First-principles data

r2SCAN molecular dynamics gives the recoil ejection of Br from the surface of surface formed when 1.6 Br atoms per nm² are added to clean Ge(100) with p(2×2) dimer buckling (outermost Br atom with 1 Br-Ge bond to the surface, recoil along the outward surface normal, 1.28 nm² cell, 0 K) (remark: not checked against measurements) an outward kinetic energy left to the Br once it has escaped (estimated after a recoil of 3.845 eV) of 0.08 eV and an outward kinetic energy left to the Br once it has escaped (estimated after a recoil of 4.91 eV) of 1.33 eV.